Calculated properties

Experimentally, HfN (Fm-3m) has a work function of 3.7 eV. At the DFT (r2SCAN) level, a (001)-oriented B1 HfN surface (film thickness 4.5 Å) shows an electron work function of 2.68 eV.